Simulation summary

Cs₂NaS₄Ta (P2₁/m) | HSE06 hybrid DFT | computed band gap: 3.80 eV